DFT results

Task: estimate the r2SCAN result for a Zn atom (bonded to 4 O; 2.62 Å from the defect) at interstitial H (charge -1; as a hydroxyl; nearest metals Ga at 2.4 Å, Zn at 2.6 Å, In at 2.8 Å, Ga at 3.1 Å and Zn at 3.3 Å) in InGaZnO4 in the amorphous state (remark: such values missed their lab check; a learned potential made the glass; metals trap two of the electrons, and in HSE06 such forms are almost never as stable as charge +1; includes a lasting rearrangement of the glass).
Answer: quadrupole coupling C_Q of ⁶⁷Zn 11.0 MHz and field-gradient asymmetry η 0.10